First-principles data

crystal & system & theory & largest angle subtended at Rh by C and H [degrees] \\
\hline
gaseous RhH(CO)3⁺ & doublet, cation of: tricarbonylhydridorhodium & ωB97X-D3(BJ) & 180 \\